Computed values

Calculations on the reaction Ta(NH3)Cp(CO)* → Ta(NH2)Cp(CO)* + H* on N-terminated ε-TaN(10-11) with rev-vdW-DF2 (remark: the barrier may be far too high, as the path may not begin at the reactant's lowest pose) yield a N-H distance in the transition state (breaking bond) of 1.45 Å, a magnitude of the transition state's imaginary frequency (rigid slab) of 1264 cm-1, a net Bader charge on the adsorbate in the transition state of -0.93 e and a zero-point correction to the forward barrier of -0.17 eV.

With rev-vdW-DF2, we obtain for NH* dissociation into H* and N* on the Si-terminated (10-11) surface of hexagonal MoSi2 a N-H distance in the transition state (breaking bond) of 1.56 Å, a magnitude of the transition state's imaginary frequency (rigid slab) of 1352 cm-1, a net Bader charge on the adsorbate in the transition state of -1.77 e and a zero-point correction to the forward barrier of -0.18 eV.